First-principles data

monoclinic C₂₀H₈N₂S₄ (space group P2₁, monoclinic), 4.5 GPa by optPBE-vdW (remark: doubtful) -> hole mass (harmonic mean over directions) 1.477 m_e
RuN3O3Br (space group P63mc) by r²SCAN+rVV10 (remark: doubtful) -> hole mass (harmonic mean over directions) 2.384 m_e
trigonal Al1 Ga3 Se3 Te1 (space group P3m1, trigonal), 1 GPa by r²SCAN+D3(BJ) -> hole mass (harmonic mean over directions) 0.308 m_e
cubic Ba3 O5 Sn1 (space group P4̄3m, cubic), lattice parameters set to Ba₃GeO₅ values by DFT-LDA (remark: doubtful) -> hole mass (harmonic mean over directions) 0.935 m_e
trigonal As1 Cs1 O2 (space group P3₁21, trigonal) by DFT (PBEsol) -> hole mass (harmonic mean over directions) 0.589 m_e
CsKIn2O2 (space group Cm) by r2SCAN meta-GGA -> hole mass (harmonic mean over directions) 1.151 m_e
15R-ZnS (space group R3m) by DFT-LDA -> hole mass (harmonic mean over directions) 0.397 m_e [experimental value: ZnS (phase not stated): hole mass = 0.58 m_e (300 K, zincblende and wurtzite not distinguished)]
monoclinic O2 Si1 (space group P2₁/c, monoclinic), -0.75% (100) biaxial strain by TASK -> hole mass (harmonic mean over directions) 2.882 m_e
alpha-Li₃N, -1.2% (0001) biaxial strain by TASK -> hole mass (harmonic mean over directions) 1.631 m_e
rhombohedral In1 La1 S2 (space group R3̄m, rhombohedral), 1 GPa by AM05 -> hole mass (harmonic mean over directions) 0.366 m_e
hexagonal As2 Ba3 Bi1 Na3 (space group P6̄2m, hexagonal) by SCAN -> hole mass (harmonic mean over directions) 0.284 m_e
rhombohedral Cd3 Hg1 Se2 Te2 (space group R3m, rhombohedral) by r2SCAN meta-GGA (remark: doubtful: the gap is so narrow that the bands may be inverted) -> hole mass (harmonic mean over directions) 0.091 m_e